Calculated properties

| formula | symmetry | system | theory | remark | result | experimental value |
|---|---|---|---|---|---|---|
| Sr7Au3 | P63mc | Ba substituting for Sr (site 1 of 3), 3.57% Ba | mBEEF | - | electronic DOS in a window of about ±0.4 eV centered on the Fermi energy 0.790 states/eV per atom | - |
| ZnNbF6 | P312 | neutral O interstitial, 24-atom cell | TM | - | electronic DOS in a window of about ±0.4 eV centered on the Fermi energy 0.561 states/eV per atom | - |
| Nb4InSiC2 | No. 187 | neutral niobium-on-indium antisite, 32-atom cell | optB88-vdW | - | electronic DOS in a window of about ±0.4 eV centered on the Fermi energy 0.462 states/eV per atom | - |
| fluorite-type PtIn2 | - | gold-for-indium substitution, 1 in 16 | HSE | - | electronic DOS in a window of about ±0.4 eV centered on the Fermi energy 0.338 states/eV per atom | - |
| CaPtSi | No. 198 | gallium-for-silicon substitution, 1 in 16 | r²SCAN | - | electronic DOS in a window of about ±0.4 eV centered on the Fermi energy 0.273 states/eV per atom | - |
| BaAgAlGe2 | No. 119 | - | HSE | - | electronic DOS in a window of about ±0.4 eV centered on the Fermi energy 0.239 states/eV per atom | - |
| HfTi2B4 | No. 71 | vanadium-for-titanium substitution, 1 in 10 | MS0 | - | electronic DOS in a window of about ±0.4 eV centered on the Fermi energy 0.297 states/eV per atom | - |
| Ti3Ta2Ru4Co | P4mm | neutral Ti-on-Ta antisite (site 1 of 2), 40-atom cell | r²SCAN | - | electronic DOS in a window of about ±0.4 eV centered on the Fermi energy 0.818 states/eV per atom | - |
| TaW3Mo4 | No. 47 | vanadium-for-tungsten substitution (site 2 of 2), 1 in 12 | GGA-PBEsol | - | electronic DOS in a window of about ±0.4 eV centered on the Fermi energy 0.479 states/eV per atom | - |
| La4RuGa2 | No. 1 | - | optB88-vdW | - | electronic DOS in a window of about ±0.4 eV centered on the Fermi energy 0.843 states/eV per atom | - |
| RbO8 | No. 123 | neutral rubidium vacancy defect, 36-atom cell | r2SCAN+D3(BJ) | - | electronic DOS in a window of about ±0.4 eV centered on the Fermi energy 0.366 states/eV per atom | - |
| TiS | No. 194 | tin-for-titanium substitution, 1 in 18 | r²SCAN | - | electronic DOS in a window of about ±0.4 eV centered on the Fermi energy 0.663 states/eV per atom | - |
| L12 Fe3Pt | No. 221 | - | mBEEF | - | electronic DOS in a window of about ±0.4 eV centered on the Fermi energy 0.890 states/eV per atom; near-EF spin polarization -75.93 %; largest on-site spin moment 3.036 μ_B | ordered moment = 2.7 μB (ordered fcc, for Fe) |
| MnAu14Ge | No. 38 | neutral gold vacancy defect (site 7 of 7), 32-atom cell | GGA-PBEsol | - | electronic DOS in a window of about ±0.4 eV centered on the Fermi energy 0.379 states/eV per atom; near-EF spin polarization -13.01 %; net spin magnetization integrated over the cell 8.199 μ_B; largest on-site spin moment 4.074 μ_B | - |
| L12 CrPt3 | Pm-3m | Pd substituting for Cr, 1 in 8 | HSE12s | - | electronic DOS in a window of about ±0.4 eV centered on the Fermi energy 0.681 states/eV per atom; near-EF spin polarization 13.87 %; net spin magnetization integrated over the cell 32.21 μ_B; largest on-site spin moment 3.677 μ_B | - |
| SnGeSi4 | P-3m1 | In substituting for Sn, 1 in 6 | OFR2 | - | electronic DOS in a window of about ±0.4 eV centered on the Fermi energy 0.091 states/eV per atom | - |
| La8Bi3Te4Se | No. 166 | neutral lanthanum vacancy defect (next to 3 Bi and 3 Te), 32-atom cell | HSE | - | electronic DOS in a window of about ±0.4 eV centered on the Fermi energy 0.375 states/eV per atom | - |
| NaCl-type ScSe | - | tantalum-for-scandium substitution, 1 in 16 | r2SCAN-L | - | electronic DOS in a window of about ±0.4 eV centered on the Fermi energy 0.640 states/eV per atom | - |
| WMo5Ir4Pt2 | Pmm2 | neutral Mo vacancy (site 1 of 5), 48-atom cell | r²SCAN | - | electronic DOS in a window of about ±0.4 eV centered on the Fermi energy 0.686 states/eV per atom | - |
| ZrV3Co2 | Fmm2 | - | r2SCAN-L | - | electronic DOS in a window of about ±0.4 eV centered on the Fermi energy 1.196 states/eV per atom | - |
| Hf4Zr3C2N5 | No. 8 | phosphorus-for-carbon substitution (next to 3 Hf and 3 Zr), 1 in 6 | GGA-PBEsol | - | electronic DOS in a window of about ±0.4 eV centered on the Fermi energy 0.289 states/eV per atom | - |
| 2H-NbSe2 | No. 194 | tungsten-for-niobium substitution, 1 in 8 | HSE | - | electronic DOS in a window of about ±0.4 eV centered on the Fermi energy 0.479 states/eV per atom | - |
| LaAuGa2 | No. 166 | - | GGA-PBEsol | - | electronic DOS in a window of about ±0.4 eV centered on the Fermi energy 0.471 states/eV per atom | - |
| Sc2Rh4Pt2B | No. 139 | chlorine-for-boron substitution, 1 in 4 | TM | - | electronic DOS in a window of about ±0.4 eV centered on the Fermi energy 0.614 states/eV per atom | - |
| Mn3CuAl4 | No. 123 | - | r²SCAN | - | electronic DOS in a window of about ±0.4 eV centered on the Fermi energy 0.427 states/eV per atom; near-EF spin polarization -22.32 %; largest on-site spin moment 2.991 μ_B | - |
| NbMo8 | No. 139 | neutral carbon at an interstitial site, 27-atom cell | HSE | - | electronic DOS in a window of about ±0.4 eV centered on the Fermi energy 0.467 states/eV per atom | - |
| Co6NiGe4 | P3m1 | neutral Co vacancy (site 1 of 6), 33-atom cell | r²SCAN | doubtful | electronic DOS in a window of about ±0.4 eV centered on the Fermi energy 0.665 states/eV per atom; near-EF spin polarization -31.09 %; net spin magnetization integrated over the cell 11.81 μ_B; largest on-site spin moment 2.021 μ_B | - |
| PuRu2Si2 | No. 139 | hafnium-for-plutonium substitution, 1 in 5 | GGA-PBEsol | - | electronic DOS in a window of about ±0.4 eV centered on the Fermi energy 1.472 states/eV per atom; near-EF spin polarization 63.23 %; net spin magnetization integrated over the cell 19.94 μ_B; largest on-site spin moment 4.775 μ_B | - |
| C54 TiSi2 | No. 70 | tin-for-titanium substitution, 1 in 12 | r2SCAN+SOC | - | electronic DOS in a window of about ±0.4 eV centered on the Fermi energy 0.355 states/eV per atom | - |
| D022 NbAl3 | I4/mmm | As substituting for Nb, 1 in 9 | optB88-vdW | - | electronic DOS in a window of about ±0.4 eV centered on the Fermi energy 0.229 states/eV per atom | - |
| Al2B5N5As2 | R3m | P substituting for N (site 4 of 5), 5% P | r2SCAN+rVV10 | - | electronic DOS in a window of about ±0.4 eV centered on the Fermi energy 0.072 states/eV per atom | - |
| CoAl2 | No. 123 | neutral aluminum vacancy defect, 24-atom cell | r2SCAN+rVV10 | - | electronic DOS in a window of about ±0.4 eV centered on the Fermi energy 0.392 states/eV per atom | - |